DFT results

* Si–N bond cleavage by F⁻ in the silicon nitride cluster model SiF3-N(SiH3)2 in aqueous solution, 1 M etchant, 6 more waters treated explicitly, associative channel: r2SCAN-D4/SMD//B3LYP-D4 (remark: this method missed its lab check; the change with temperature is unreliable; ωB97M-V's Si-N barriers are far below those from measured etch rates) log10(k_Eyring/s⁻¹) per bond at 80 °C with 1 mol/L etchant 7.5
* H3PO4-assisted hydrolysis of the Si–N bond in the silicon nitride cluster model Si(NH2)3-NH2 in aqueous solution, 1 M etchant, 3 more waters treated explicitly, associative channel: r2SCAN-D4/SMD//B3LYP-D4 (remark: this method missed its lab check; the change with temperature is unreliable; ωB97M-V's Si-N barriers are far below those from measured etch rates) log10(k_Eyring/s⁻¹) per bond at 80 °C with 1 mol/L etchant 8.0, log10(k_Eyring/s⁻¹) per bond at 160 °C with 1 mol/L etchant 9.1